strontium iodide SrI<sub>2</sub> (P4<sub>2</sub>/mnm, #136) | G₀W₀@r2SCAN (with r2SCAN's spin-orbit coupling added) | calculated smallest direct gap from G0W0 with spin-orbit coupling 6.04 eV | calculated offset of the smallest direct gap above the band gap in G0W0 with SOC 0.00 eV
Zr2C (P42/mnm), (210) surface | DFT (r2SCAN) | specific surface energy 1.82 J/m²
scandium carbide ScC (Pnma, #62) | isotropic Eliashberg theory in r2SCAN | superconducting T<sub>c</sub> within the isotropic approximation to Eliashberg theory 1.0 K
lithium palladium phosphide LiPd<sub>2</sub>P (Fm-3m, #225) | DFT (r2SCAN) | total magnetic moment per atom 0.00 μ_B/atom
lead zirconium oxide Pb<sub>2</sub>ZrO<sub>6</sub> (Pbcn, #60) | hybrid DFT (HSE06) | ΔE<sub>f</sub> -1.67 eV per atom
Cu4AgSn (F-43m) | DFT (r2SCAN) | ΔE<sub>f</sub> 0.05 eV per atom
MgAu<sub>4</sub>Zn<sub>3</sub> intermetallic (Im-3m, #229) | DFT (r2SCAN) | r.m.s. velocity on the Fermi surface 14.49 10⁵ m/s
cesium thallium iodide Cs<sub>3</sub>TlI<sub>4</sub> (Im-3m, #229) | r2SCAN+rVV10 | ρ 5.20 g/cm³ | formation energy with respect to competing phases 22 meV/atom | E<sub>coh</sub> per atom 2.81 eV per atom
Cs4BaSr3As4O12 (P3) | DFT (r2SCAN) | r2SCAN-calculated ε<sub>inf</sub> 3.16
Fe2GeS4 (Pnma) | Meep, on r2SCAN with the gap of HSE06 | WGP extinction ratio at 193 nm 36.1 dB | transmission of the wire grid at 193 nm 22 %
Mg<sub>2</sub>SiO<sub>4</sub> (Cmc2<sub>1</sub>, #36) | Boltzmann equation in r2SCAN | fractional contribution of intermode tunnelling to κ<sub>ph</sub> at T = 300 K from the phonon Boltzmann equation in r2SCAN 8.21 % | highest-to-lowest directional ratio of lattice thermal conductivity κ<sub>l</sub> at 300 K obtained by solving the BTE with r2SCAN force constants 2.07 | lattice thermal conductivity along the least conductive direction at 300 K (BTE, r2SCAN) 6.77 W m-1 K-1 | mean relative phonon linewidth at 300 K (BTE, r2SCAN) 2.51 % | r2SCAN direction-averaged lattice thermal conductivity κ<sub>L</sub> at 300 K 9.9 W m-1 K-1 [lab value: Mg2SiO4 (forsterite, Pnma): thermal conductivity = 5.1 W/(m K) (average value)]
SbS<sub>2</sub> (Fd-3m, #227) | r2SCAN+rVV10 | total magnetic moment per atom 0.00 μ_B/atom